## (010)-oriented Ba5 S6 Sn1 surface (C2/m), 13.3 Å thick layer
DFT-HSE06 results
calculated minimum vertical band gap: 2.593 eV

## Ir2 Si1 Sr2 (C2/c)
DFT (LDA) results
calculated band-gap energy: 0.00 eV

## (0001)-oriented Pt6 Si1 Y2 surface (R-3m), 5.8 Å thick layer
DFT-r2SCAN results
surface energy γ: 1.05 J/m2

## Ta3NbNi4 (I4mm)
MACE-MPA-0 (machine-learned potential) results
B0: 158 GPa